Calculated properties

formula; space group; system; method; remark; result
tetragonal CaSrTi2O6; P4mm; -; SevenNet-l3i5 (machine-learned potential); -; formation energy from the elements -3.12 eV atom⁻¹
orthorhombic GeSc2Se2Te2; Imm2; -3% uniaxial strain along [001], other dimensions held; PBE; doubtful: the gap is so narrow that the bands may be crossed or inverted; calculated energy band gap 0.13 eV